First-principles data

- V4MnRu3 (space group #123), Mössbauer signal from 99Ru nuclei: DFT (r2SCAN) mean IS (vs. metallic Ru) 0.08 mm/s
- Y2ScRu3 (space group #65), Mössbauer signal from 99Ru nuclei: DFT (r2SCAN) mean IS (vs. metallic Ru) -0.18 mm/s
- Ba3FeRu2O9 (space group #186), Mössbauer signal from 99Ru nuclei: DFT (r2SCAN) mean IS (vs. metallic Ru) -0.16 mm/s
- Hf2Ru3Sn (space group #123), Mössbauer signal from 99Ru nuclei: DFT (r2SCAN) mean IS (vs. metallic Ru) -0.35 mm/s
- LiSr2La2RuO8 (space group #44), Mössbauer signal from 99Ru nuclei: DFT (r2SCAN) mean IS (vs. metallic Ru) 0.09 mm/s
- Ru5Al6Ge (space group Immm), 99Ru Mössbauer spectrum: DFT (r2SCAN) mean IS (vs. metallic Ru) -0.45 mm/s
- Ru2Sb3As (space group #6), Mössbauer signal from 99Ru nuclei: DFT (r2SCAN) mean IS (vs. metallic Ru) -0.53 mm/s
- Tl2URu3O12 (space group #1), Mössbauer signal from 99Ru nuclei: DFT (r2SCAN) mean IS (vs. metallic Ru) 0.10 mm/s
- Hf2TaRu5B2 (space group #127), Mössbauer signal from 99Ru nuclei: DFT (r2SCAN) mean IS (vs. metallic Ru) -0.14 mm/s
- MgTa2Ru3 (space group #123), Mössbauer signal from 99Ru nuclei: DFT (r2SCAN) mean IS (vs. metallic Ru) -0.13 mm/s
- Sc4TiRu5 (space group #123), Mössbauer signal from 99Ru nuclei: DFT (r2SCAN) mean IS (vs. metallic Ru) -0.08 mm/s
- six-layer hexagonal barium ruthenate, Mössbauer signal from 99Ru nuclei: DFT (r2SCAN) mean IS (vs. metallic Ru) -0.33 mm/s
- WRu5 (space group #38), Mössbauer signal from 99Ru nuclei: DFT (r2SCAN) mean IS (vs. metallic Ru) 0.03 mm/s
- Ta6NbRu5 (space group #71), Mössbauer signal from 99Ru nuclei: DFT (r2SCAN) mean IS (vs. metallic Ru) -0.01 mm/s
- Nb4CoRu5 (space group C2/m), 99Ru Mössbauer spectrum: DFT (r2SCAN) mean IS (vs. metallic Ru) 0.00 mm/s
- La4Ru2Sn (space group Cc), 99Ru Mössbauer spectrum: DFT (r2SCAN) mean IS (vs. metallic Ru) 0.01 mm/s
- Ti6MoRu5 (space group #71), Mössbauer signal from 99Ru nuclei: DFT (r2SCAN) mean IS (vs. metallic Ru) 0.04 mm/s